Within HSE06-D3(BJ)//r2SCAN+rVV10, the reaction B-O-H* + SiCl4 → B-O-SiCl3* + HCl (next cycle's ligand exchange; following O-H* + BCl3 → O-BCl2* + HCl and then O-BCl2* + H2O → O-BCl(OH)* + HCl and then O-BCl(OH)* + H2O → O-B(OH)2* + HCl; the grafted B is bonded to one O of the surface) on low-cristobalite SiO2(101) carrying 4.9 single (Q³) SiOH groups per 100 Å² (simulation box cross-sectional area: 1.63 nm2) is found to have a calculated electronic gap of the thin slab model with its surface states prior to the reaction step of 7.70 eV, a highest occupied level of the slab relative to the vacuum level before the reaction of -8.98 eV, a position of the initial slab's lowest empty electronic state relative to E_vac of -1.28 eV, a calculated band gap of the thin slab after the reaction step (surface states included, any gas-phase product removed) of 7.52 eV, an energy of the slab's highest occupied state with respect to vacuum after reaction and desorption of any gaseous byproduct of -8.76 eV and a lowest unoccupied orbital energy of the slab on the vacuum scale after the step, once any gaseous product has left of -1.24 eV.